Computed values

[HSE06 + transition-state theory with r²SCAN prefactors] oxygen vacancy in amorphous mixed In–Ga oxide, metal ratio In:Ga = 2:1, averaged across sites (remark: a learned potential made the glass; not checked against measurements): common logarithm of the vacancy jump frequency in s⁻¹ over the lowest barrier, charge state +2, at 100 °C = 5.6, common logarithm of the vacancy jump frequency in s⁻¹ over the lowest barrier, charge state +2, at 250 °C = 7.7, common logarithm of the vacancy jump frequency in s⁻¹ over the lowest barrier, charge state +2, at 400 °C = 8.8
[HSE06 + transition-state theory with r²SCAN prefactors] O vacancy binding two H atoms in a-InGaZnO₄, averaged across sites (remark: a learned potential made the glass; not checked against measurements): log10 hop frequency per second over the lowest barrier taking two H bonded to metals to one H bonded to a metal plus a hydroxyl, charge 0, 100 °C = -3.3, log10 hop frequency per second over the lowest barrier taking two H bonded to metals to one H bonded to a metal plus a hydroxyl, charge 0, 250 °C = 1.5, log10 hop frequency per second over the lowest barrier taking two H bonded to metals to one H bonded to a metal plus a hydroxyl, charge 0, 400 °C = 4.2
[HISS + transition-state theory with r²SCAN prefactors] H_i in a-Ga-Zn-O (Ga:Zn = 5:1), averaged across sites (remark: a learned potential made the glass; not checked against measurements): base-10 logarithm of the transition-state-theory rate (per second) for metal-bound H to hydroxyl conversion over the lowest barrier, q = -1, 100 °C = -5.5, base-10 logarithm of the transition-state-theory rate (per second) for metal-bound H to hydroxyl conversion over the lowest barrier, q = -1, 250 °C = -0.2, base-10 logarithm of the transition-state-theory rate (per second) for metal-bound H to hydroxyl conversion over the lowest barrier, q = -1, 400 °C = 2.9
[r²SCAN + transition-state theory] missing oxygen atom in amorphous In-Ga-Zn oxide with In, Ga and Zn in the atomic ratio 4:2:3, averaged across sites (remark: a learned potential made the glass; not checked against measurements): common logarithm of the vacancy jump frequency in s⁻¹ over the lowest barrier, charge state +2, at 100 °C = 5.3, common logarithm of the vacancy jump frequency in s⁻¹ over the lowest barrier, charge state +2, at 250 °C = 7.5, common logarithm of the vacancy jump frequency in s⁻¹ over the lowest barrier, charge state +2, at 400 °C = 8.8